Calculated properties

Calculations on Ti4Si3Ge in Cmmm with r2SCAN meta-GGA (remark: doubtful: it includes the strain energy of another functional's geometry) yield a relative energy vs. Fmmm ordering of -8.027 meV atom⁻¹.
With WC, we obtain for TlGaSeTe in Ima2 (remark: doubtful: it includes the strain energy of another functional's geometry) a relative energy vs. Fmmm ordering of 0.324 meV atom⁻¹.